HSE06+D3(BJ) predicts that C18H10F3NO6S4 (P-1) (at 2 GPa) (remark: doubtful: the cell isn't fully relaxed; without LO-TO splitting) has a top zone-centre optical mode of 3260 cm⁻¹.

MACE-MPA-0 (machine-learned potential) gives ordered Ge0.5Sn0.5Se0.25Te0.75 (C2/m, monoclinic) (remark: without LO-TO splitting) a top zone-centre optical mode of 146 cm⁻¹.

r²SCAN gives Cs2RbIrO6 (cesium rubidium iridium oxide) (Fm-3m, cubic) (remark: without LO-TO splitting) a top zone-centre optical mode of 781 cm⁻¹.

HSE predicts that La12Sn3Al intermetallic (P4/mmm, tetragonal) (remark: without LO-TO splitting) has a top zone-centre optical mode of 171 cm⁻¹.

MACE-MPA-0 (machine-learned potential) gives SrIr2In9 intermetallic (P6/mmm, hexagonal) (remark: without LO-TO splitting) a top zone-centre optical mode of 211 cm⁻¹.

GGA-PBEsol predicts that Cu3BrI2 (Imm2, orthorhombic) (remark: without LO-TO splitting) has a top zone-centre optical mode of 167 cm⁻¹.

MACE-MPA-0 (machine-learned potential) gives IrCo5Ag2 intermetallic (Amm2, orthorhombic) (remark: without LO-TO splitting) a top zone-centre optical mode of 235 cm⁻¹.

HSE gives LuPo (P63/mmc, hexagonal) (remark: without LO-TO splitting) a top zone-centre optical mode of 121 cm⁻¹.

PET-OMat-S (machine-learned potential) gives PbGe2SeTe2 (Immm, orthorhombic) (remark: without LO-TO splitting) a top zone-centre optical mode of 120 cm⁻¹.

GGA-PBEsol gives InB4PSb4 (I-4, tetragonal) (remark: without LO-TO splitting) a top zone-centre optical mode of 647 cm⁻¹.

GGA-PBEsol gives BaPd2 (P6/mmm) (remark: without LO-TO splitting) a top zone-centre optical mode of 215 cm⁻¹.

SevenNet-l3i5 (machine-learned potential) predicts that TiNb5Ir2 (P-4m2) (remark: without LO-TO splitting) has a top zone-centre optical mode of 293 cm⁻¹.

vdW-DF-C09 gives cubic antiperovskite Sr3SiO (Pm-3m) (remark: without LO-TO splitting) a top zone-centre optical mode of 307 cm⁻¹.

r2SCAN+rVV10 predicts that InB3N4 (Cm) (remark: without LO-TO splitting) has a top zone-centre optical mode of 1395 cm⁻¹.

PET-OMat-S (machine-learned potential) predicts that Hf3ZrBi2P2 (P3m1) (remark: without LO-TO splitting) has a top zone-centre optical mode of 373 cm⁻¹.

MACE-MPA-0 (machine-learned potential) gives TaMoCo5Cu intermetallic (P4/mmm, tetragonal) (remark: without LO-TO splitting) a top zone-centre optical mode of 240 cm⁻¹.

GGA-PBEsol gives Si2CO6 (C2) (+1.5% biaxial strain in the (001) plane) (remark: without LO-TO splitting) a top zone-centre optical mode of 1160 cm⁻¹.

HSE06+D3(BJ) predicts that LuTaS4 (lutetium tantalum sulfide) (P2/m, monoclinic) (remark: without LO-TO splitting) has a top zone-centre optical mode of 372 cm⁻¹.

SevenNet-l3i5 (machine-learned potential) gives CoSr2O3H (Immm, orthorhombic) (remark: without LO-TO splitting) a top zone-centre optical mode of 630 cm⁻¹.

GFN1-xTB (tight binding) predicts that CaCdTi4O8 (calcium cadmium titanium oxide) (Amm2, orthorhombic) (remark: without LO-TO splitting) has a top zone-centre optical mode of 642 cm⁻¹.

PET-OMat-S (machine-learned potential) gives Lu3ZrAs4 (lutetium zirconium arsenide) (Cmmm, orthorhombic) (remark: without LO-TO splitting) a top zone-centre optical mode of 202 cm⁻¹.

GFN1-xTB (tight binding) gives Nb7Mo intermetallic (P4/mmm, tetragonal) (remark: without LO-TO splitting) a top zone-centre optical mode of 176 cm⁻¹.

HSE gives InAl2 intermetallic (I4/mmm, tetragonal) (remark: doubtful: it relaxed to a cell whose proportions differ from the given one's by over 8%; without LO-TO splitting) a top zone-centre optical mode of 263 cm⁻¹.

HSE06+D3(BJ) gives C6H10N2O4 (Ibam, orthorhombic) (1.5 GPa) (remark: without LO-TO splitting) a top zone-centre optical mode of 3286 cm⁻¹.

PET-OMAD-S (machine-learned potential) predicts that ScAgSiSe4 (I-4, tetragonal) (remark: without LO-TO splitting) has a top zone-centre optical mode of 417 cm⁻¹.

MACE-MPA-0 (machine-learned potential) gives WCo4Pt (F-43m) (remark: without LO-TO splitting) a top zone-centre optical mode of 286 cm⁻¹.

HSE gives Ba2SrTlO (barium strontium thallium oxide) (P4/mmm, tetragonal) (remark: without LO-TO splitting) a top zone-centre optical mode of 240 cm⁻¹.

MACE-MPA-0 (machine-learned potential) gives Ir3Pt2Ni intermetallic (C2/m, monoclinic) (remark: without LO-TO splitting) a top zone-centre optical mode of 212 cm⁻¹.

PET-OMAD-S (machine-learned potential) gives Zn6MgSe5Te2 (R3m, rhombohedral) (remark: without LO-TO splitting) a top zone-centre optical mode of 324 cm⁻¹.

PET-OMat-S (machine-learned potential) gives MgNa2SnS4 (magnesium sodium tin sulfide) (I-4, tetragonal) (remark: doubtful: it relaxed to a cell whose proportions differ from the given one's by over 8%; without LO-TO splitting) a top zone-centre optical mode of 339 cm⁻¹.

CHGNet 0.3.0 (machine-learned potential) predicts that Ca3Fe2CuO8 (calcium iron copper oxide) (Pmmm, orthorhombic) (remark: without LO-TO splitting) has a top zone-centre optical mode of 644 cm⁻¹.

PET-OMAD-S (machine-learned potential) gives Hg3BeS2Se2 (R3m, rhombohedral) (remark: without LO-TO splitting) a top zone-centre optical mode of 536 cm⁻¹.